DFT results

Task: estimate the DFT (r2SCAN) result for La2AgP2O (C2/m, #12) (at 300 kelvin).
Answer: median speed (heat carriers along the worst direction) 1.5 km/s and median lifetime (heat carriers along the worst direction) 13 ps

Task: estimate the r²SCAN + spin-orbit coupling result for holes in Li2CeN2 (P-3m1, #164) (remark: The undoped crystal's own electrons and holes change the coefficient by 10 μV/K or more up to 10¹⁸ per cm³ at 900 K, and the second set's often at heavier doping and lower temperature too. Those values hang on the gap, and on giving electrons and holes the same relaxation time. r2SCAN usually makes a gap too narrow. HSE06 gives these bands a gap of 2.68 eV).
Answer: Seebeck coefficient at 600 K (doping 1e+18 per cm³) 691 μV/K, Seebeck coefficient at 600 K (doping 1e+19 per cm³) 493 μV/K, Seebeck coefficient at 600 K (doping 1e+20 per cm³) 303 μV/K and Seebeck coefficient at 600 K (doping 1e+21 per cm³) 163 μV/K

Task: estimate the r²SCAN + spin-orbit coupling result for BaLaAgSe3 (Cmcm, #63).
Answer: undoped Seebeck coefficient (a, 900 K) -421 μV/K, undoped Seebeck coefficient (b, 900 K) -116 μV/K and undoped Seebeck coefficient (c, 900 K) -180 μV/K

Q: What does r²SCAN+rVV10 give for BaAl2S4 (barium aluminum sulfide) (I422, #97) (at 300 kelvin)?
A: The cubic forces at classical thermal displacements percent of harmonic is 17, the four phonon percent of heat carrying phonons scattering is 7 and the tunnelling percent of conductivity is 2.